Calculated properties

zero-bias junction of w-Ga0.67Sc0.33N(0001) with N-terminated ZrN(111) on both sides, 8 cation planes thick, ordered alloy with zigzag chains of the rarer cation, rock-salt ZrN strained to fit the film, abrupt single-domain model by LDA on r2SCAN+rVV10 geometries (remark: not checked against measurements; an electrode reconstructed) -> electric field in the film perpendicular to the interfaces (positive in the polarisation direction) -7.9 MV/cm